{"formula": "(001) facet of monoclinic-phase ZrO₂, fluorinated to 7.5 bridging F per nm²", "case": "surface Zr atom (bonded to 4 O and 2 F; 1.1 Å below the surface's top heavy atom; one of 4 alike)", "xc": "r2SCAN ΔSCF on r2SCAN+rVV10 geometries", "remark": "its lab check passed, but had no case like this; its calibration, in a metal, may not carry over; less sure for a transition metal in a compound", "core-level Zr 3d5/2 binding energy (from the vacuum level, calibrated to one measured line) [eV]": 187.94}